Calculated properties

According to GGA-PBEsol, Lu replacing Nb (LuNb) in A15 Nb₃Ir (1 in 24) (remark: doubtful) has a substitution energy E_sub of 0.7 eV.
According to PET-OMat-S (machine-learned potential), TaNbCrFe (P4mm) has a B0 of 199 GPa.
At the r2SCAN+SOC level, Fe₄Pt₃Pd₂ (C2/m) shows a density of states N(E) averaged over approximately EF ± 0.2 eV of 0.648 states/eV per atom, a maximum atom-resolved spin moment of 3.280 Bohr magnetons and a magnitude of the largest atomic orbital magnetic moment of 0.098 Bohr magnetons.
According to PET-OMat-S (machine-learned potential), Mn4FeNi15 (P4/mmm) has an isotropic shear modulus μ (Hill approximation) of 91.50 GPa, an E_VRH of 233.8 GPa, an elastic stiffness constant C11 of 245.3 GPa, an elastic stiffness constant C12 of 139.4 GPa, an elastic stiffness constant C13 of 140.4 GPa and an elastic stiffness constant C33 of 245.6 GPa.